With r2SCAN+rVV10, we obtain for C10H8CdClN3O2 in P-1 a hole mass (at 9° from b) of 1.7 m_e, a hole mass (at 24° from [10−1]) of 5.0 m_e and a hole mass (at 12° from [101]) of 10 m_e. Calculations on Li$_3$Pa$_2$PuSe$_6$ in C2/m, monoclinic with DFT-r2SCAN yield a hole mass (at 2° from a) of 2.1 m_e, a hole mass (along b) of 2.4 m_e and a hole mass (at 2° from the normal to the ab plane) of 21 m_e. With DFT-r2SCAN, we obtain for Sr$_2$AgCuSe$_2$F$_2$ in P$\bar{4}$m2, tetragonal a hole mass (in the ab plane) of 0.74 m_e. Calculations on RbUReO$_6$ in Imm2, orthorhombic with r2SCAN+U yield a hole mass (along a) of 0.57 m_e, a hole mass (along c) of 1.1 m_e and a hole mass (along b) of 2.0 m_e. With DFT-r2SCAN, we obtain for NaCaScF$_6$ in P4$_2$nm, tetragonal a hole mass (in the ab plane) of 6.0 m_e and a hole mass (along c) of 7.0 m_e. With DFT-r2SCAN, we obtain for BaCu$_2$S$_2$ in I4$_1$/amd, tetragonal a hole mass (in the ab plane) of 0.78 m_e and a hole mass (along c) of 13 m_e. With DFT-r2SCAN, we obtain for LaSiP$_3$ in P2$_1$/c, monoclinic a hole mass (at 40° from c) of 0.31 m_e, a hole mass (at 40° from the normal to the bc plane) of 1.9 m_e and a hole mass (along b) of 7.8 m_e. Calculations on LiTb2CuO2Se2 in P-4m2 with DFT-r2SCAN yield a hole mass (in the ab plane) of 0.73 m_e and a hole mass (along c) of 4.1 m_e.